DFT results

formula & case & theory & TS bond length of the Zn–C bond that is cleaved [Å] & lower limit of the transition-state imaginary frequency [cm-1] \\
\hline
Ag(111) surface, no adsorbates or surface termination groups & reaction ZnEt2 → ZnEt* + Et* (dissociative adsorption), 1.15 nm² surface cell & r²SCAN+rVV10 & 3.16 & 23 \\